First-principles data

The (0001) surface of SrMg2 Laves phase (Sr-terminated, with Mg beneath) was studied in DFT (r2SCAN), where its work function equals 2.7 eV.
The (001) surface of tongbaite (Cr3C2) (Cr-terminated, with Cr and C beneath) was studied in DFT (r2SCAN), where its work function equals 4.6 eV.
Within r²SCAN+rVV10, the (001) surface of Ba6Bi3O2 [I4/mmm] (Ba-terminated, with Bi beneath) is found to have a work function of 3.3 eV.
The (101) surface of LaNi2B2C [I4/mmm] (terminated by a half-occupied layer of La, with Ni beneath) was studied in DFT (r2SCAN), where its work function equals 2.1 eV.